Simulation summary

KCuO (I4/mmm)
functional: r²SCAN
net magnetic moment μ: 0.00 μB/atom

LaNiPb (P6$_3$/mmc, #194)
functional: r²SCAN
net magnetic moment μ: 0.21 μB/atom